- BaHo2NiO5 [Immm], temperature: 300: Boltzmann equation in r2SCAN+U mean relative phonon linewidth at 300 K (BTE, r2SCAN+U) 4.49 %, relative contribution of phonon coherences to the lattice thermal conductivity at 300 K (BTE, r2SCAN+U) 12.81 %
- AlCrMgS₄ [#62]: r2SCAN (remark: the magnetic order is undecided) maximum local magnetic moment 2.79 μB, net magnetization 0.26 T, energy advantage of parallel spin alignment over the best alternative arrangement 0.0 meV per magnetic atom
- FO₇Ta₃ [#35]: r2SCAN volumetric mass density 8.43 g/cm3, decomposition energy (negative if stable) -1 meV per atom, crystal binding energy relative to isolated atoms 7.22 eV per atom
- Ag₂GeS₄Sr [#23]: perturbation theory (r2SCAN) electronic dielectric constant supplied to AMSET 6.1
- elpasolite Rb2KGaF6 [Fm-3m]: r2SCAN with independent particles and HSE06's gap, at long wavelengths long-wavelength birefringence in the independent-particle approximation 0.000, n(0) (IPA) 1.43
- AuAsS [Pca21]: AMSET (on r2SCAN's bands) μn (photodiode) 292.5 cm2/V·s, mobility μp of holes in the photodiode material 106.6 cm2/V·s
- NaMgBO3 [Pmmn], no spin: r2SCAN enthalpy of formation -2.6 eV per atom
- HgTm₂ [#62], (011) face: r2SCAN+rVV10 surface energy 1.5 J m-2
- Cu₂S₂SiTe₂Zn [#42], temperature: 300: Boltzmann equation in the hybrid HSE06 mean phonon thermal conductivity at 300 K from Boltzmann transport with the HSE06 hybrid functional 4.27 W/m-K, lattice contribution to the thermal conductivity at 300 K, minimized over direction (Boltzmann equation, HSE06 hybrid functional) 3.74 W/m-K, highest-to-lowest directional ratio of lattice thermal conductivity κl at 300 K obtained by solving the BTE with HSE06 1.36, HSE06 mean relative line width of the phonon modes at 300 K from the Peierls-Boltzmann equation 3.09 %, relative weight of the Wigner coherence term in κ_lat at 300 K (BTE with the HSE06 hybrid functional) 2.09 %
- spinel CdS₄Y₂: HSE06 mean atomic volume 25 Å³ per atom
- MoN₂Zr [#62]: Boltzmann equation in the hybrid HSE06 relative weight of the Wigner coherence term in κ_lat at 300 K (BTE with the HSE06 hybrid functional) 4.17 %, HSE06 mean relative line width of the phonon modes at 300 K from the Peierls-Boltzmann equation 2.74 %
- C₂HfNb₂ [#71]: r2SCAN volumetric mass density 9.29 g/cm3, decomposition energy (negative if stable) 46 meV per atom, DOS at the Fermi level 0.27 per eV per atom
- Fe13Ge2 [P-1], (131) surface: r2SCAN surface energy 2.2 J m-2
- K2CuTaSe4 [Fddd], (013) surface: r2SCAN+rVV10 surface energy 0.3 J m-2
- GdO₄Pd₂ [#88]: r2SCAN (remark: the magnetic order is undecided) maximum local magnetic moment 6.88 μB, net magnetization 0.00 T, abs(P(EF)) 0.00 %, energy advantage of parallel spin alignment over the best alternative arrangement -1 meV per magnetic atom
- lanarkite (O₅Pb₂S): r2SCAN0 high-frequency dielectric constant 3.53, frequency of the lowest-lying optic mode at the zone centre 36 cm^-1, highest optical phonon frequency for q → 0 including the nonanalytic term 1225 cm^-1
- SiAs4Se4 [P-3m1]: r2SCAN+D4, with independent particles imaginary refractive index k of the film at 193 nm 1.87, thin-film refractive index (n) at λ = 193 nm 1.01
- Ni₄P₂Sc [#136], (201) face, without spin polarization: r2SCAN surface energy 1.9 J m-2
- Cu₂MoO₄ [#70]: harmonic phonons in HSE06 (as a correction to r2SCAN's) (remark: relaxed again into space group I4_1/amd) maximum HSE06 phonon frequency at Γ (no NAC) 980 cm^-1, HSE06 most negative phonon frequency (0 if no imaginary modes) -20 cm^-1, lowest HSE06 optical phonon frequency at Γ (negative if imaginary) 14 cm^-1, HSE06-calculated lowest vibrational frequency among modes that double the unit cell (negative for an unstable mode) -20 cm^-1, maximum phonon frequency (HSE06) 981 cm^-1
- AgGaMg₂S₄ [#121], pair: Ag Mg: a learned potential minimum MLIP antisite pair formation energy (cells relaxed with the MLIP, not with DFT) 0.58 eV, ΔE of the lowest-energy other atomic arrangement vs. the reference crystal by machine-learning force field (minimal cells, or any cell if clearly more stable than the reference, MLFF-relaxed and not DFT-relaxed) 17 meV per atom
- In₃Li₆Tl [#11]: r2SCAN enthalpy of formation -0.3 eV per atom
- GeNiY [#62]: r2SCAN compression modulus 112 GPa
- CdO₂Rb₂ [#60]: HSE06 calculated bandgap energy 2.7 eV
- L21 MnNi₂Si: r2SCAN volumetric mass density 7.33 g/cm3, decomposition energy (negative if stable) 74 meV per atom, crystal binding energy relative to isolated atoms 4.74 eV per atom, DOS at the Fermi level 0.50 per eV per atom